Computed values

HISS predicts that interstitial O near the interface of amorphous HfO2 on amorphous In2O3 (0.0 Å into the amorphous HfO2 from interface 1, bonded to 1 Hf + 2 O at charge +2, bonded to 2 Hf + 1 In at charge -2) (remark: one site in one model; the same calculation in HSE06 missed its lab check) has an Et − Ev (+1/0), a-In2O3 of 1.43 eV and an Et − Ev (0/-2), a-In2O3 of 2.37 eV.